{"formula": "Na2LaYO4", "sg": "C2/m", "case": "-3% uniaxial strain along [100]", "xc": "LDA (VWN)", "reciprocal of the direction-averaged inverse hole effective mass [m0]": 1.443}
{"formula": "Sc2ZnSiO6", "sg": "P21/c", "case": "+2.25% shear strain between [100] and [010]", "xc": "PBEsol", "remark": "doubtful", "reciprocal of the direction-averaged inverse hole effective mass [m0]": 3.034}
{"formula": "SnSiO₄", "sg": "#216", "xc": "PBEsol", "remark": "doubtful", "reciprocal of the direction-averaged inverse hole effective mass [m0]": 2.486}
{"formula": "gamma-Si₃N₄", "sg": "#227", "xc": "WC", "remark": "doubtful", "reciprocal of the direction-averaged inverse hole effective mass [m0]": 0.775}
{"formula": "rock-salt ZnO", "sg": "Fm-3m", "xc": "GLLB-SC", "remark": "doubtful", "reciprocal of the direction-averaged inverse hole effective mass [m0]": 0.975, "measured": "ZnO (wurtzite, P63mc): hole mass 0.59 m_e"}
{"formula": "Ba3SnS5", "sg": "I4/mcm", "xc": "revPBE", "reciprocal of the direction-averaged inverse hole effective mass [m0]": 0.788}
{"formula": "Ti₃ZrO₈", "sg": "#71", "xc": "revTPSS", "reciprocal of the direction-averaged inverse hole effective mass [m0]": 2.242}
{"formula": "CdGeN₂", "sg": "#14", "xc": "PBEsol", "remark": "doubtful", "reciprocal of the direction-averaged inverse hole effective mass [m0]": 1.485}
{"formula": "TiSi₆C₇", "sg": "#160", "case": "biaxial ε∥ = -0.75%, (0001) plane", "xc": "PBEsol", "reciprocal of the direction-averaged inverse hole effective mass [m0]": 0.818, "elastic strain energy [meV atom⁻¹]": 2.089, "average in-plane normal stress (+ tensile, − compressive) [GPa]": -4.148}
{"formula": "wurtzite GaP", "sg": "P63mc", "xc": "PBEsol", "reciprocal of the direction-averaged inverse hole effective mass [m0]": 0.234, "measured": "GaP (cubic, F-43m): hole mass 0.6 m_e"}
{"formula": "NaLiH2", "sg": "P4/mmm", "xc": "PBE+D3(BJ)", "reciprocal of the direction-averaged inverse hole effective mass [m0]": 0.665}
{"formula": "β-Y₂Si₂O₇", "sg": "#12", "case": "under +1.12% shear between [010] and [100]", "xc": "PBE", "reciprocal of the direction-averaged inverse hole effective mass [m0]": 2.681, "elastic strain energy [meV atom⁻¹]": 0.267, "stress in shear [GPa]": 0.572}
{"formula": "NbTaLi₂O₆", "sg": "#148", "case": "+4.5% (0001) biaxial strain, out-of-plane dimension fixed", "xc": "PBE", "reciprocal of the direction-averaged inverse hole effective mass [m0]": 2.474}
{"formula": "Li₃Na₃Cl₄I₂", "sg": "#10", "case": "biaxial ε∥ = -3%, (100) plane", "xc": "PBEsol", "reciprocal of the direction-averaged inverse hole effective mass [m0]": 0.590, "elastic strain energy [meV atom⁻¹]": 7.340, "average in-plane normal stress (+ tensile, − compressive) [GPa]": -1.650}
{"formula": "TlCl", "sg": "#63", "case": "biaxial ε∥ = +0.5%, (100) plane", "xc": "PBEsol", "reciprocal of the direction-averaged inverse hole effective mass [m0]": 0.469, "elastic strain energy [meV atom⁻¹]": 0.104, "average in-plane normal stress (+ tensile, − compressive) [GPa]": 0.160, "measured": "unstrained TlCl (Pm-3m): hole mass 0.58 m_e (along [100], polaron mass, X point, parallel to 100, cyclotron resonance)"}
{"formula": "SnZr₂Ba₃O₉", "sg": "#123", "xc": "r²SCAN", "reciprocal of the direction-averaged inverse hole effective mass [m0]": 1.348}